First-principles data

NO on Ru(0001) precovered with C10H14 (p-cymene) at 0.6 per nm², 1.59 nm² cell, cymene: p-cymene; RPBE//rev-vdW-DF2 (remark: the same calculation in rev-vdW-DF2 missed its lab check on clean surfaces; the clean surface's cell may differ in width); change in adsorption energy from the clean surface (positive if weaker): -0.09 eV